First-principles data

Task: estimate the r2SCAN+rVV10 result for Zn_5 cluster on the clean ZrN(100) surface (minimum-energy surface-parallel geometry).
Answer: d_min(Zn-Zn) in the cluster 2.52 Å, shortest bond length to surface N 2.19 Å, Bader net charge on the supported cluster (positive = electron-deficient) -1.27 e, sum of the Hirshfeld spin moments of the cluster atoms 0.0 μ_B and adhesion energy from a single-point free-cluster reference at the supported geometry (positive if bound) 5.48 eV

Q: What does r2SCAN+rVV10 give for Zn_6 cluster on the clean TaC(100) surface (lowest-energy 3D or upright configuration)?
A: The d_min(Zn-Zn) in the cluster is 2.43 Å, the shortest bond length to surface C is 2.06 Å, the Bader net charge on the supported cluster (positive = electron-deficient) is 0.55 e, the sum of the Hirshfeld spin moments of the cluster atoms is 0.0 μ_B and the adhesion energy from a single-point free-cluster reference at the supported geometry (positive if bound) is 6.26 eV.

Task: estimate the r2SCAN+rVV10 result for the Zn_n cluster (n = 3) adsorbed on a 1T-phase HfS2 monolayer (minimum-energy surface-parallel geometry) (remark: the flat form isn't level).
Answer: d_min(Zn-Zn) in the cluster 2.35 Å, shortest bond length to surface S 2.38 Å, Bader net charge on the supported cluster (positive = electron-deficient) 1.22 e, sum of the Hirshfeld spin moments of the cluster atoms 0.0 μ_B and adhesion energy from a single-point free-cluster reference at the supported geometry (positive if bound) 2.36 eV

Task: estimate the r2SCAN+rVV10 result for Zn_2 cluster on the clean InP(110) surface (lowest-energy 3D or upright configuration).
Answer: d_min(Zn-Zn) in the cluster 2.58 Å, shortest bond length to surface P 2.46 Å, Bader net charge on the supported cluster (positive = electron-deficient) 0.31 e, sum of the Hirshfeld spin moments of the cluster atoms 0.0 μ_B and adhesion energy from a single-point free-cluster reference at the supported geometry (positive if bound) 1.52 eV

Q: What does PBEsol give for Zn_4 cluster on the clean RuAl(110) surface (lowest-energy 3D or upright configuration)?
A: The d_min(Zn-Zn) in the cluster is 2.53 Å, the shortest bond length to surface Ru is 2.43 Å, the Bader net charge on the supported cluster (positive = electron-deficient) is 0.31 e, the sum of the Hirshfeld spin moments of the cluster atoms is 0.0 μ_B and the adhesion energy from a single-point free-cluster reference at the supported geometry (positive if bound) is 6.29 eV.